Calculated properties

OsGe (space group P2_13)
functional: TPSS
mean atomic volume: 14.5 Å3/atom

Zn2AuLa8 (space group C2/m)
functional: r²SCAN
mean atomic volume: 31.3 Å3/atom

ordered Sc0.75Al0.25N (space group Pmmn)
functional: GGA-PBEsol
mean atomic volume: 10.5 Å3/atom

AuGeP2 (space group I-42d)
functional: PET-OMat-S (machine-learned potential)
mean atomic volume: 21.4 Å3/atom

Ag14NiCo (space group Cmmm)
functional: GGA-PBEsol
mean atomic volume: 15.9 Å3/atom

SnPb5Se4S2 (space group P2/m)
functional: PET-OMat-S (machine-learned potential)
mean atomic volume: 28.7 Å3/atom

Mg2BaN2O8 (space group P-3)
functional: HSE
mean atomic volume: 13.4 Å3/atom

GeSeO (space group P3_1)
functional: HSE
mean atomic volume: 21.3 Å3/atom

GaIn4NAs4 (space group I-4)
functional: PET-OMat-S (machine-learned potential)
mean atomic volume: 25.1 Å3/atom

Cd2Hg2ZnS5 (space group Cm)
functional: r²SCAN
mean atomic volume: 24.4 Å3/atom

Pd2NiCo3FeMn (space group C2/m)
functional: r²SCAN
mean atomic volume: 12.6 Å3/atom

NbS2 (space group Cmcm)
functional: rVV10
mean atomic volume: 19.7 Å3/atom